Computed values

Al5P2As2Sb (C2, monoclinic) by MACE-MPA-0 (machine-learned potential) → Debye characteristic temperature from elastic data 390.6 K
LiLa2NbO6 (R3, rhombohedral) by RPA@r²SCAN (remark: doubtful: it includes the strain energy of another functional's geometry) → enthalpy of formation -3.23 eV/atom
MnAl (Pm-3m), +1% biaxial strain in the (110) plane by SevenNet-l3i5 (machine-learned potential) → atomic volume 13.0 Å³ per atom
BaSr3Zr4O12 (Amm2, orthorhombic) by DFT-PBEsol → electron band mass 0.64 mₑ
Ba2CaSe3 (P-3m1, trigonal), on the lattice of Ba2CaS3 by OFR2 → computed lowest direct band-gap energy E_dir 2.148 eV
CoCu (R-3m), at 10 GPa by EAM (force field) → atomic volume 10.8 Å³ per atom
C8H6IN (P-1, triclinic) by rVV10 → computed lowest direct band-gap energy E_dir 2.932 eV
Cr6InSi (Pm-3, cubic) by PET-OMat-S (machine-learned potential) → speed of sound (longitudinal, polycrystalline) 6.383 km/s, aggregate shear-wave velocity VS 3.484 km/s, Debye characteristic temperature from elastic data 495.4 K